Calculated properties

When Mo(CH<sub>2</sub>CHCH<sub>2</sub>) on Mo(110) is calculated with rev-vdW-DF2, the d<sub>min</sub>(Mo_ads-Mo_surf) is 2.39 Å, the minimum adsorbate–surface C–Mo distance is 2.14 Å, the minimum adsorbate–surface H–Mo distance is 2.14 Å, the max. C-H bond length (adsorbate) is 1.14 Å, the Mo–C bond distance in the adsorbate is 2.47 Å and the largest C-C bond length inside the adsorbate is 1.49 Å.